DFT results

| Formula | Symmetry | Functional | Remark | Result |
|---|---|---|---|---|
| La3AlTiS7 | P63 | DFT-r2SCAN | - | electrons per atom (filled shells, S 3p) 4.7; band centre from the valence band top (filled shells, S 3p) -3.75 eV |
| CuAsTe | C2/m, No. 12 | DFT-r2SCAN | - | computed band gap with spin-orbit coupling 0.00 eV |
| K2NaCdBr5 | Cmc21 | r²SCAN+rVV10 | - | electrons per atom (filled shells, K 3p) 6.0; band centre from the valence band top (filled shells, K 3p) -11.85 eV; electrons per atom (filled shells, Cd 4d) 10; band centre from the valence band top (filled shells, Cd 4d) -7.29 eV; electrons per atom (filled shells, Br 4p) 5.7; band centre from the valence band top (filled shells, Br 4p) -1.14 eV |
| calcium nickel gold silicide (CaNiAuSi2) | I-4m2, No. 119 | DFT-r2SCAN | - | interband ε2 (0.5 eV) 43; interband ε2 (0.75 eV) 33; interband ε2 (1 eV) 25; interband ε2 (1.25 eV) 16; interband ε2 (1.5 eV) 11; interband ε2 (2 eV) 8.3 |
| olivine-type NaEuGeO4 | - | DFT-r2SCAN | - | computed least direct gap 0.50 eV |
| sodium octahydrotriborate (NaB3H8) | Pmn21, No. 31 | r²SCAN+rVV10 | - | bulk modulus 19 GPa |
| cesium actinium fluoride (CsAc2F7) | Cmmm, No. 65 | r²SCAN with spin–orbit coupling | - | valence spin splitting 0.00 meV; valence spin splitting coefficient α 0.00 eV Å; conduction spin splitting 0.00 meV; conduction spin splitting coefficient α 0.00 eV Å |
| Mn-Au-Al compound MnAu6Al | I4/mmm, No. 139 | DFT-r2SCAN | - | magnetic moment 0.52 μB per atom |
| Ca2Al2Se5 | P-3m1 | r²SCAN+rVV10 | - | gap slope with pressure 72.8 meV/GPa; computed gap slope with log volume -2.61 eV; computed least direct gap slope with log volume -2.61 eV; hydrostatic bulk modulus 35.8 GPa |
| calcium bismuth palladium oxide (CaBi2PdO6) | R3, No. 146 | DFT-r2SCAN | - | gap slope with pressure 4.6 meV/GPa; computed gap slope with log volume -0.43 eV; computed least direct gap slope with log volume -1.63 eV; hydrostatic bulk modulus 93.3 GPa |
| tantalum nickel vanadium sulfide (TaNiVS4) | Imma, No. 74 | DFT-r2SCAN | - | resistivity times mean free path along worst axis 62.7 ×10⁻¹⁶ Ω m²; spin polarisation of current 1 % |
| rubidium terbium sulfide (RbTbS2) | R-3m, No. 166 | DFT-HSE06 | 4f levels left out | computed least direct gap 3.87 eV |
| Ti5P3 | P63/mcm | DFT-r2SCAN | - | permittivity at 633 nm (ε1) -4.1; permittivity at 633 nm (ε2) 21 |
| Ca-In-Sn compound Ca2In3Sn4 | C2/m, No. 12 | DFT-r2SCAN | - | states at the Fermi level per eV per atom of its element (Ca 3d) 0.31; states at the Fermi level per eV per atom of its element (In 5s) 0.092; states at the Fermi level per eV per atom of its element (In 5p) 0.22; states at the Fermi level per eV per atom of its element (Sn 5s) 0.052; states at the Fermi level per eV per atom of its element (Sn 5p) 0.35 |
| calcium palladium copper silicide (Ca2Pd3CuSi4) | P-4m2, No. 115 | DFT-r2SCAN | - | interband ε2 (3 eV) 4.2; interband ε2 (5 eV) 6.3 |
| YNiAl | Pnma | DFT-r2SCAN | - | interband ε2 (0.5 eV) 52; interband ε2 (0.75 eV) 41; interband ε2 (1 eV) 42; interband ε2 (1.25 eV) 38; interband ε2 (1.5 eV) 26; interband ε2 (2 eV) 23 |
| Ca2LaMg | P4mm | DFT-r2SCAN | - | width of hyperbolic range 0.00 eV; mean interband ε2 from 800 to 2500 nm 37 |
| palladium hafnium antimonide (Pd2HfSb) | P63/mmc, No. 194 | DFT-r2SCAN | - | volume 18.5 Å³ per atom |
| BaGa2SnS6 | C2/c | r²SCAN+rVV10 | - | energy above hull 81 meV/atom; cohesive energy 4.08 eV/atom; density 4.12 g/cm³; formation energy with spin-orbit coupling -1.060 eV/atom |
| Mg-Ir-Pt compound Mg4IrPt3 | P4/mmm, No. 123 | DFT-r2SCAN | - | states at the Fermi level 0.20 per eV per atom |
| potassium thallium chloride (K4TlCl5) | Immm, No. 71 | r²SCAN+rVV10 | - | computed least direct gap 4.29 eV; computed band gap with spin-orbit coupling 3.81 eV |
| yttrium cobalt silicide (Y2Co12Si7) | P-6, No. 174 | DFT-r2SCAN | - | mean Bader charge (Y) 1.72 e; mean Bader charge (Co) -0.42 e; mean Bader charge (Si) 0.22 e |
| CaGa2SiO6 | C2/c, No. 15 | DFT-r2SCAN | - | quadrupole coupling size (Ga) 38.5 MHz; highest NQR line (Ga) 20.8 MHz; field gradient Vzz (Si) 1.26 ×10²¹ V/m²; field gradient's asymmetry (Si) 0.61 |
| strontium palladium telluride (SrPd3Te) | I4mm, No. 107 | DFT-r2SCAN | - | volume 21.8 Å³ per atom |
| V-Pd-Au compound V2Pd8Au | C2/m, No. 12 | DFT-r2SCAN | - | volume 14.9 Å³ per atom |
| calcium tantalum arsenide (CaTaAs2) | R-3m, No. 166 | DFT-r2SCAN | - | states at the Fermi level per eV per atom of its element (Ca 3d) 0.16; states at the Fermi level per eV per atom of its element (Ta 5d) 1.39; states at the Fermi level per eV per atom of its element (As 4s) 0.008; states at the Fermi level per eV per atom of its element (As 4p) 0.15 |
| Y3ScZn4 | R-3m | DFT-r2SCAN | - | plasma frequency 3.89 eV; rms Fermi velocity 3.77 ×10⁵ m/s; resistivity times mean free path 13.1 ×10⁻¹⁶ Ω m²; lowest plasma frequency 3.81 eV; highest plasma frequency 4.03 eV; resistivity times mean free path along best axis 12.3 ×10⁻¹⁶ Ω m² |
| Zr-Zn-In compound Zr3Zn2In | P4/mmm, No. 123 | DFT-r2SCAN | - | mean interband ε2 from 800 to 2500 nm 36 |
| Y-Mg-Bi compound Y4Mg3Bi | R-3m, No. 166 | DFT-r2SCAN | - | absorption of a small sphere in water (400 to 700 nm) 19 μm²/μm³; absorption of a small sphere in water (700 to 1350 nm) 4.6 μm²/μm³ |
| RbBeCmF6 | P21/m, No. 11 | DFT-r2SCAN | - | volume 14.6 Å³ per atom |
| SrPtAl3 | Pnma | DFT-r2SCAN | - | states at the Fermi level 0.33 per eV per atom |
| sodium lithium gold oxide (NaLi4AuO4) | C2/m, No. 12 | r²SCAN with spin–orbit coupling | - | valence spin splitting 0.00 meV; valence spin splitting coefficient α 0.00 eV Å; conduction spin splitting 0.00 meV; conduction spin splitting coefficient α 0.00 eV Å |